DFT results

1. Ti3HfCN3 (Pm-3m), neutral N vacancy, 32-atom cell: BEEF-vdW mean density of states in a window of roughly ±0.4 eV centred on EF 0.388 states/eV per atom
2. monoclinic GeSi6C6Sn (Cm, monoclinic): PBEsol mean density of states in a window of roughly ±0.4 eV centred on EF 0.082 states/eV per atom
3. monoclinic ordered In0.25Ga0.75Se (P2/m, monoclinic), freestanding sheet, 1 layer thick: LDA calculated electronic band gap 1.61 eV
4. Zn2SiO4-V (Imma), As substituting for O (site 1 of 4), 1 in 16: LDA (remark: doubtful) net magnetic moment of the simulation cell (spin only) 0.500 Bohr magnetons, largest on-site spin moment 0.297 Bohr magnetons
5. tetragonal ordered ZrIn0.5Al0.5 (I4/mmm, tetragonal), (100) face, 4.3 Å thin film: PBEsol calculated electronic band gap 0.00 eV
6. PbTi2SnO6 (Amm2), neutral H interstitial, 30-atom cell: PBEsol (remark: doubtful: the moment doesn't fit the electron count, so bands are partly filled on this k-mesh) net magnetic moment of the simulation cell (spin only) 0.557 Bohr magnetons, largest on-site spin moment 0.108 Bohr magnetons
7. In5AlP3As3 (P1), Si substituting for P (site 3 of 3), 1 in 6: r2SCAN lattice parameter a 4.155 angstrom, unit cell dimension b 6.912 angstrom, lattice constant c 11.16 angstrom, average of the 4 shortest interatomic distances from the doping site 2.534 angstrom, volumetric strain based on volume per atom 0.756 %
8. cubic Au3Cu (Pm-3m, cubic), Pb-on-Au substitution, substituted fraction x = 1/24: PBEsol mean density of states in a window of roughly ±0.4 eV centred on EF 0.313 states/eV per atom
9. tetragonal LiBrF4 (I-4, tetragonal), neutral F vacancy, 48-atom host supercell: HSE06 calculated widest band gap in the vicinity of the Fermi level 2.918 eV, calculated energy gap between occupied and unoccupied states 2.918 eV, net magnetic moment of the simulation cell (spin only) 1 Bohr magnetons, largest on-site spin moment 0.357 Bohr magnetons
10. TaSn2SSe5 (P3m1), Pb substituting for Sn (next to 6 Se), 1 in 8: HSE06+D3(BJ) mean density of states in a window of roughly ±0.4 eV centred on EF 0.197 states/eV per atom
11. tetragonal La6YS8 (I4/mmm, tetragonal), neutral La vacancy, 30-atom host supercell: HSE06 (remark: doubtful) mean density of states in a window of roughly ±0.4 eV centred on EF 0.294 states/eV per atom
12. CdHg2ZnS4 (P3m1): HSEsol calculated electronic band gap 1.03 eV
13. triclinic Pb7S5Se2 (P-1, triclinic), (100) face, 8.2 Å thin film: HSE06 calculated minimum vertical band gap 1.759 eV
14. monoclinic Sc8As4S3 (C2/m, monoclinic), neutral As-on-S antisite defect (site 1 of 2), 30-atom host supercell: PBEsol mean density of states in a window of roughly ±0.4 eV centred on EF 0.385 states/eV per atom
15. orthorhombic B3P2Sb (Imm2, orthorhombic), Ge-on-B substitution (next to 3 P and 1 Sb), substituted fraction x = 1/27: PBEsol calculated widest band gap in the vicinity of the Fermi level 0.410 eV, calculated energy gap between occupied and unoccupied states 0.000 eV
16. monoclinic ordered Si0.5Ge0.5 (Cm, monoclinic), Mn-on-Si substitution (next to 3 Ge and 1 Si), substituted fraction x = 1/18: LDA (remark: doubtful: it includes the strain energy of another functional's geometry) substitutional energy 2.55 eV
17. Sc12TiIn3 (P4/mmm): r2SCAN lattice parameter a 4.495 angstrom, lattice constant c 18.25 angstrom
18. cubic Nb6RuPd (Pm-3, cubic): PET-OMat-S (machine-learned potential) formation enthalpy -0.16 eV atom⁻¹
19. orthorhombic Sn4Ge4AsO15 (Imm2, orthorhombic): optB86b-vdW largest on-site spin moment 0.394 Bohr magnetons
20. HfTiAsP (P63mc), Se substituting for P, 1 in 8: r2SCAN-L mean density of states in a window of roughly ±0.4 eV centred on EF 0.388 states/eV per atom
21. monoclinic Hf3TiSe6Te2 (P2/m, monoclinic), neutral Ti-on-Te antisite defect, 24 atoms per supercell, pure elements as reference: rVV10 defect formation energy 2.65 eV
22. orthorhombic ScZr2Fe (Pnma, orthorhombic): PBEsol mean density of states in a window of roughly ±0.4 eV centred on EF 1.097 states/eV per atom
23. rhombohedral Li4CdP2 (R-3m, rhombohedral), neutral Li vacancy (6-fold site), 28-atom host supercell: WC calculated widest band gap in the vicinity of the Fermi level 0.547 eV, calculated energy gap between occupied and unoccupied states 0.000 eV
24. monoclinic YInGeS4 (P21, monoclinic): GW (G₀W₀@r2SCAN) calculated widest band gap in the vicinity of the Fermi level 2.965 eV, calculated energy gap between occupied and unoccupied states 2.965 eV